Calculated properties

Q: What does r2SCAN+D4 give for a 2D sheet of γ-GaSe (space group R3m) (3-layer stack)?
A: The electron affinity (EA) is 3.72 eV.
In experiments on GaSe (phase not stated), the electron affinity is 3.35 eV.